Simulation summary

Cu₂AgCo₃ (space group P3m1); GGA-PBEsol; softest optical mode frequency at q = 0 (negative if unstable): 57.55 cm^-1
V5RhPt4 (space group P4/mmm), (110) surface, 5.7 Å film; optB88-vdW; work function: 4.9 eV
Na₂KSbCl₆ (space group R3), Mg atom occupying a Na lattice site (site 1 of 2), 1 of 8 replaced; HISS; calculated widest band gap in the vicinity of the Fermi level: 3.875 eV; calculated HOMO-LUMO energy gap ΔEHL: 0.000 eV; total magnetization of the cell: 1 μB; largest single-site spin moment (m_max): 0.122 μB
Al₂BPAs₂ (space group P3m1), (112̄0) face, 7.5 Å slab; vdW-DF (remark: doubtful: it includes the strain energy of another functional's geometry); E_surf: 0.4 J/m^2
Mn₃MoTi₂ (space group P4/mmm), (110) face, 4.2 Å slab; r²SCAN (remark: doubtful); E_surf: 2.2 J/m^2
Ag₃PSe₄ (space group Pmn2₁); AK13; calculated widest band gap in the vicinity of the Fermi level: 1.370 eV; calculated HOMO-LUMO energy gap ΔEHL: 1.370 eV
Rh₂Mn₃Se₈ (space group C2/m), Ir atom occupying a Rh lattice site, 1 of 4 replaced; GGA-PBEsol (remark: not the ground state); average DOS within approximately ±0.4 eV of the Fermi level: 0.477 states/eV per atom; spin polarisation in the vicinity of the Fermi level: -12.52 %; total magnetization of the cell: 21.73 μB; largest single-site spin moment (m_max): 4.145 μB
Ni₃Nb (space group P6₃/mmc), (0001) face, 8.5 Å slab; r²SCAN; avg. NN distance rNN: 2.502 Å; film thickness (nucleus to nucleus): 6.296 Å; minimum atomic pair distance r_min: 2.484 Å